Simulation summary

the reaction Ru(EtCp)2* → Ru(cyclo[C(CHCH3)CHCHCHCH])(EtCp)* + H* on Ru(0001) precovered with 7.5 NH per nm² (slab area 1.59 × 10⁻¹⁴ cm² per cell) was studied in r2SCAN+rVV10//rev-vdW-DF2 (remark: the same calculation in rev-vdW-DF2 missed its lab check on clean surfaces' barriers), where its activation barrier relative to the adsorbed reactant equals 0.98 eV. Within r2SCAN+rVV10//rev-vdW-DF2, the surface reaction CHNH_ads → HCN_ads + H_ads on NiSi(010) terminated by both Ni and Si atoms (axis convention b < a < c) (remark: the same calculation in rev-vdW-DF2 missed its lab check) is found to have an activation barrier relative to the adsorbed reactant of 1.30 eV. Within RPBE//rev-vdW-DF2, the reaction CH3NH2* → CH3NH* + H* on N/Ti-terminated TiN(100) is found to have an activation barrier relative to the adsorbed reactant of 1.14 eV and an apparent activation energy relative to the gas-phase reactant of 0.78 eV. AlHF* → AlF* + H* on Mo(110) was studied in r2SCAN+rVV10//rev-vdW-DF2 (remark: the same calculation in rev-vdW-DF2 missed its lab check), where its activation barrier relative to the adsorbed reactant equals 0.05 eV. the reaction Ni(cyclo[CCHCHCHCH])* → Ni* + cyclo[CCHCHCHCH]* on Ni-terminated δ-Ni2Si(100) (axes b < a < c) was studied in RPBE//rev-vdW-DF2 (remark: the saddle has no imaginary mode on a rigid slab), where its activation barrier relative to the adsorbed reactant equals 0.64 eV. Within r2SCAN+rVV10//rev-vdW-DF2, the reaction TiCp2* → Ti(cyclo[CCHCHCHCH])(Cp)* + H* on Si-terminated C54-TiSi2(111) (remark: the same calculation in rev-vdW-DF2 missed its lab check) is found to have an activation barrier relative to the adsorbed reactant of 0.61 eV. Within rev-vdW-DF2, the reaction HCN* → CH* + N* on Si-terminated tetragonal WSi2(112) (remark: this method missed its lab check; the surface itself rearranges) is found to have an activation barrier relative to the adsorbed reactant of 0.95 eV and an apparent activation energy relative to the gas-phase reactant of -0.65 eV. dissociation of adsorbed Ir(CF3C(O)CC(CF3)O) into Ir* and CF3C(O)CC(CF3)O* on Ir(211) was studied in r2SCAN+rVV10//rev-vdW-DF2 (remark: the same calculation in rev-vdW-DF2 missed its lab check; the barrier may be too low, as DFT didn't follow the whole path), where its activation barrier relative to the adsorbed reactant equals 0.96 eV. Within r2SCAN+rVV10//rev-vdW-DF2, HCN(ads) → CH(ads) + N(ads) on Si-terminated PtSi(011) (axes b < a < c) (remark: the same calculation in rev-vdW-DF2 missed its lab check; the surface itself rearranges; a much lower path may exist) is found to have an activation barrier relative to the adsorbed reactant of 2.11 eV and an apparent activation energy relative to the gas-phase reactant of 0.72 eV. SiH2N(C(CH3)(NCH(CH3)2))(CH(CH3)2)* decomposition to SiH2* and iPr-amd* on CoSi2(110) with Co/Si termination (iPr-amd: N,N'-diisopropylacetamidinate) was studied in optB88-vdW//rev-vdW-DF2 (remark: the same calculation in rev-vdW-DF2 missed its lab check; the barrier may be too low, as DFT didn't follow the whole path), where its activation barrier relative to the adsorbed reactant equals 0.50 eV. the reaction IrH(PF3)* → IrH* + PF3* on Si-terminated IrSi(011) (axes b < a < c) was studied in RPBE//rev-vdW-DF2 (remark: a much lower path may exist; only an estimate, as no saddle converged), where its activation barrier relative to the adsorbed reactant equals 1.93 eV. Within r2SCAN+rVV10//rev-vdW-DF2, the reaction Ti(CH3)* → Ti(CH2)* + H* on Al-terminated Al3Ti(110) (remark: the same calculation in rev-vdW-DF2 missed its lab check; the barrier may be too low, as DFT didn't follow the whole path) is found to have an activation barrier relative to the adsorbed reactant of 1.03 eV. the reaction CCHNC* → CHC* + CN* on Co/Si-terminated CoSi(100) was studied in r2SCAN+rVV10//rev-vdW-DF2 (remark: the same calculation in rev-vdW-DF2 missed its lab check; the slab's lower magnetic state isn't used), where its activation barrier relative to the adsorbed reactant equals 1.01 eV. Si3H8* → SiH3SiH2SiH2* + H* on the Si-terminated NiSi2(111) surface was studied in optB88-vdW//rev-vdW-DF2 (remark: the same calculation in rev-vdW-DF2 missed its lab check), where its activation barrier relative to the adsorbed reactant equals 0.82 eV and its apparent activation energy relative to the gas-phase reactant equals 0.19 eV. Within RPBE//rev-vdW-DF2, the reaction Hf(N(CH3)2)(NH)* → Hf(N(CH3)2)* + NH* on Hf/N-terminated HfN(100) (remark: the program warned about an electronic state) is found to have an activation barrier relative to the adsorbed reactant of 2.41 eV. the reaction Al(Me-amd)(CH3)2* → Al(Me-amd)(CH3)* + CH3* on Rh(111) (Me-amd: N,N'-dimethylacetamidinate) was studied in RPBE//rev-vdW-DF2, where its activation barrier relative to the adsorbed reactant equals 0.43 eV and its apparent activation energy relative to the gas-phase reactant equals 0.31 eV. the reaction CNH* → NH* + C* on Si-terminated ZrSi2(021) (axes c < a < b) was studied in optB88-vdW//rev-vdW-DF2 (remark: the same calculation in rev-vdW-DF2 missed its lab check), where its activation barrier relative to the adsorbed reactant equals 0.81 eV. Within rev-vdW-DF2, the reaction SiH2I2* → SiH2I* + I* on Si-terminated hexagonal MoSi2(10-11) (remark: this method missed its lab check; the surface itself rearranges) is found to have an activation barrier relative to the adsorbed reactant of 0.34 eV and an apparent activation energy relative to the gas-phase reactant of -0.29 eV. Within rev-vdW-DF2, dissociation of adsorbed AlFI into adsorbed AlI and an adsorbed F atom on Al-terminated γ-TiAl(110) (remark: this method missed its lab check) is found to have an activation barrier relative to the adsorbed reactant of 0.54 eV. Within r2SCAN+rVV10//rev-vdW-DF2, the bond-breaking step that turns adsorbed Al(C2H5)2F into adsorbed Al(C2H5)2 plus fluorine adatom on Al/Co-terminated CoAl(110) (remark: the same calculation in rev-vdW-DF2 missed its lab check; the slab's lower magnetic state isn't used; further bonds break past the saddle) is found to have an activation barrier relative to the adsorbed reactant of 0.60 eV and an apparent activation energy relative to the gas-phase reactant of -1.50 eV. the reaction NH2N* → NH2* + N* on Cu(111) was studied in r2SCAN+rVV10//rev-vdW-DF2 (remark: the same calculation in rev-vdW-DF2 missed its lab check), where its activation barrier relative to the adsorbed reactant equals 1.27 eV. Within rev-vdW-DF2, the reaction Ta(HN(CH3)2)(N(CH3)2)2N* → Ta(N(CH3)2)2N* + HN(CH3)2* on N-terminated ε-TaN(10-11) (remark: this method missed its lab check) is found to have an activation barrier relative to the adsorbed reactant of 0.80 eV. Within optB88-vdW//rev-vdW-DF2, the reaction SiIOC(CH3)(CHC(CH3)(O))* → acac* + SiI* on Si-terminated MnP-type RhSi(011) (axes b < a < c) (acac: acetylacetonate) (remark: the same calculation in rev-vdW-DF2 missed its lab check) is found to have an activation barrier relative to the adsorbed reactant of 1.38 eV. Within r2SCAN+rVV10//rev-vdW-DF2, the surface reaction MoNF3(ads) → MoNF2(ads) + F(ads) on the Mo/N-terminated (001) plane of β-Mo2N (remark: the same calculation in rev-vdW-DF2 missed its lab check) is found to have an activation barrier relative to the adsorbed reactant of 0.87 eV.